{"formula": "amorphous SiO2 with 4.1 OH per nm²", "case": "C atom (in C5H5Hf; bonded to H, 2 C and Hf; one of 5 alike) of the adsorbed product of the step O-H* + (O)2Hf(C5H5)(NMe2)* → (O)3Hf(C5H5)* + HNMe2 (earlier: HfCp(NMe2)3 binds at O-H and loses NMe2 as HNMe2, then the grafted group loses NMe2 as HNMe2 to another O-H), coverage 0.69 per nm²", "xc": "HSE06 ΔSCF on r2SCAN+rVV10 geometries", "remark": "its lab check passed, but had no case like this; one small patch, and a learned potential made the glass; the surface is metastable, as it has a lower form; the product may have lower forms", "C 1s core ionization energy (relative to the vacuum level of the surface with no adsorbate, calibrated using one experimental peak) [eV]": 290.72}